## hcp Ru (101̄2)[12̄10] symmetrical tilt grain boundary containing Ta, replacing Ru, 5.84 solute atoms per nm²
r2SCAN results
nearest-neighbour Ta–Ru spacing (minimum): 2.59 Å
shortest Ta-Ta contact: 2.70 Å
Bader charge on the tantalum solute: 1.10 e
extra boundary-normal displacement of the grains compared with the clean boundary (positive = expansion): 0.14 Å